Relaxed structures from a DFT study of the reaction (CH3)2NNH2* → CH3N(CH2)NH2* + H* on Ir(111) precovered with 7.8 NH per nm²

They can include metastable forms and reference structures, such as a clean host or a free molecule. Learned potentials proposed many of the starting structures, and made any amorphous part.

A slab (H8Ir96N8), relaxed in rev-vdW-DF2 with the first 64 atoms held:
112
Lattice="10.9144 0 0 -5.4572 9.4522 0 0 0 30" pbc="T T F"
Ir 1.364 0.788 6
Ir 4.093 0.788 6
Ir 6.822 0.788 6
Ir 9.55 0.788 6
Ir 0 3.151 6
Ir 2.729 3.151 6
Ir 5.457 3.151 6
Ir 8.186 3.151 6
Ir -1.364 5.514 6
Ir 1.364 5.514 6
Ir 4.093 5.514 6
Ir 6.822 5.514 6
Ir -2.729 7.877 6
Ir 0 7.877 6
Ir 2.729 7.877 6
Ir 5.457 7.877 6
Ir 0 0 8.228
Ir 2.729 0 8.228
Ir 5.457 0 8.228
Ir 8.186 0 8.228
Ir -1.364 2.363 8.228
Ir 1.364 2.363 8.228
Ir 4.093 2.363 8.228
Ir 6.822 2.363 8.228
Ir -2.729 4.726 8.228
Ir 0 4.726 8.228
Ir 2.729 4.726 8.228
Ir 5.457 4.726 8.228
Ir -4.093 7.089 8.228
Ir -1.364 7.089 8.228
Ir 1.364 7.089 8.228
Ir 4.093 7.089 8.228
Ir 0 1.575 10.456
Ir 2.729 1.575 10.456
Ir 5.457 1.575 10.456
Ir 8.186 1.575 10.456
Ir -1.364 3.938 10.456
Ir 1.364 3.938 10.456
Ir 4.093 3.938 10.456
Ir 6.822 3.938 10.456
Ir -2.729 6.301 10.456
Ir 0 6.301 10.456
Ir 2.729 6.301 10.456
Ir 5.457 6.301 10.456
Ir -4.093 8.665 10.456
Ir -1.364 8.665 10.456
Ir 1.364 8.665 10.456
Ir 4.093 8.665 10.456
Ir 1.364 0.788 12.684
Ir 4.093 0.788 12.684
Ir 6.822 0.788 12.684
Ir 9.55 0.788 12.684
Ir 0 3.151 12.684
Ir 2.729 3.151 12.684
Ir 5.457 3.151 12.684
Ir 8.186 3.151 12.684
Ir -1.364 5.514 12.684
Ir 1.364 5.514 12.684
Ir 4.093 5.514 12.684
Ir 6.822 5.514 12.684
Ir -2.729 7.877 12.684
Ir 0 7.877 12.684
Ir 2.729 7.877 12.684
Ir 5.457 7.877 12.684
Ir 1.368 2.361 14.858
Ir 4.095 2.373 14.887
Ir 6.835 2.365 14.883
Ir 9.542 2.372 14.905
Ir -2.725 4.727 14.942
Ir 0.003 4.743 14.906
Ir 2.728 4.709 14.901
Ir 5.467 4.745 14.918
Ir -1.369 7.084 14.879
Ir 1.359 7.082 14.942
Ir 4.087 7.097 14.894
Ir 6.819 7.067 14.926
Ir -5.444 9.44 14.907
Ir -2.726 9.43 14.931
Ir -0.002 9.445 14.918
Ir 2.728 9.44 14.88
Ir 0.052 1.586 17.076
Ir 2.736 1.565 17.073
Ir 5.445 1.601 17.076
Ir 8.184 1.576 17.088
Ir 1.379 3.909 17.145
Ir 6.83 3.911 17.149
Ir 2.713 6.233 17.097
Ir -4.11 8.744 17.195
Ir -1.313 8.737 17.239
Ir 1.427 8.687 17.179
Ir 4.073 8.708 17.186
Ir -1.406 3.843 17.26
Ir 4.029 3.866 17.274
Ir -2.769 6.238 17.254
Ir 0.054 6.274 17.274
Ir 5.469 6.264 17.281
N 0.071 3.062 18.434
N 5.503 3.077 18.439
N -2.735 7.922 18.389
N 0.087 7.919 18.444
N 5.437 7.931 18.431
N 8.194 0.1 18.46
N -1.362 5.445 18.451
N 3.999 5.495 18.454
H -2.753 7.941 19.415
H 8.183 0.064 19.486
H 0.071 3.04 19.458
H 5.489 3.057 19.463
H -1.368 5.439 19.477
H 3.977 5.488 19.479
H 0.107 7.955 19.469
H 5.434 7.983 19.456
